Calculated properties

Crystal	Space group	Case	Method	Calculated smallest direct gap [eV]	experimental value
HfSnO4	P4/mmm	-	GW (G₀W₀@LDA)	2.234	-
GeBi2Te4	R-3m	at a pressure of 3 GPa	DFT (LDA)	0.355	GeBi2Te4 (R-3m) at ambient pressure: band gap 0.18 eV